fluorinated monoclinic HfO2(-111), with 18.3 F per nm², surface O atom (bonded to 3 Hf; 3.3 Å below the adsorbate-free surface's top heavy atom; one of 3 alike) beside intact adsorbed ZrCp(NMe2)3, coverage 0.76 per nm² by r²SCAN ΔSCF on r²SCAN+rVV10 geometries (remark: its lab check passed, but had no case like this; the surface is metastable, as it has a lower form; partly dissociated, with a bond stretched by over 18%; a bond of the surface opens) -> E_B(O 1s) (adsorbate-free surface E_vac = 0, calibrated to one experimental line) 537.51 eV, oxygen 1s core-electron binding energy shift (ΔCEBE) from the same level in the substrate -0.32 eV, initial-state part of BE(O 1s) − BE(substrate O 1s) -0.34 eV, final-state contribution to the O 1s core-level shift relative to the substrate peak 0.02 eV